First-principles data

* monoclinic Ba2 Cs2 O6 Te1 (#12): DFT-r2SCAN volume 22.4 Å³/atom
* orthorhombic Ag6 Pd5 Pt1 (#71): DFT-r2SCAN formation energy -0.05 eV/atom
* Hf3ZrC2Sb2 (P3m1): DFT-r2SCAN colour CIELAB (L*) 78, colour CIELAB (a*) 4, colour CIELAB (b*) 10, colour CIELAB (C*) 10
* monoclinic La2 Rh1 Sn3 (#8): DFT-r2SCAN mean Bader charge (La) 1.38 e, mean Bader charge (Rh) -1.21 e, mean Bader charge (Sn) -0.52 e
* orthorhombic In1 Ir5 Sc6 (#71): DFT-r2SCAN interband ε2 (3 eV) 7.9, interband ε2 (5 eV) 15
* La2RhIn6Sn2 (P4/mmm): DFT-r2SCAN states at the Fermi level per eV per atom of its element (La 5d) 0.39, states at the Fermi level per eV per atom of its element (La 4f) 0.15, states at the Fermi level per eV per atom of its element (Rh 4d) 0.38, states at the Fermi level per eV per atom of its element (In 5s) 0.064, states at the Fermi level per eV per atom of its element (In 5p) 0.24, states at the Fermi level per eV per atom of its element (Sn 5s) 0.065
* monoclinic Br1 Cu1 Er1 O6 Te2 (#14): r2SCAN+U field gradient Vzz (Cu) -12.5 ×10²¹ V/m², field gradient's asymmetry (Cu) 0.03, quadrupole coupling size (Cu) 66.4 MHz, highest NQR line (Cu) 33.2 MHz, field gradient Vzz (Br) 5.18 ×10²¹ V/m², field gradient's asymmetry (Br) 0.69
* tetragonal O6 Ru1 Sr2 Zn1 (#87): DFT-r2SCAN formation energy -2.07 eV/atom